According to DD-PBE0 on HSE06 geometries, F on N's site next to Li on Ga's site in wurtzite GaN in P63mc (charge +1, spin 1/2, about Cs symmetry, nucleus: Ga with 4 N at 1.92 to 1.96 Å, 1.95 Å from the atom with the most spin, mean of 2 alike) has a ⁶⁹Ga quadrupole coupling constant of 15.5 MHz and a net spin within the atom's Voronoi cell of -0.006 electrons.
According to DFT-HSE06, Mg on Ga's site next to Mg on Ga's site in β-Ga2O3 in C2/m (charge +1, spin 3/2, on the Ga site with 6 O at a mean 2.00 Å and the Ga site with 6 O at a mean 2.00 Å, about C1 symmetry, nucleus: Ga with 4 O at 1.80 to 1.91 Å, 1.91 Å from the atom with the most spin) has a ⁶⁹Ga quadrupole coupling constant of 30.7 MHz, a nuclear quadrupole coupling asymmetry η of 0.32, a net spin within the atom's Voronoi cell of -0.005 electrons, a spin-up minus spin-down s occupation in the atom's PAW sphere of -0.005 electrons, an atomic p spin population ρp (PAW sphere) of -0.010 electrons and a d-projected spin magnetization within the atom's PAW sphere of 0.006 electrons.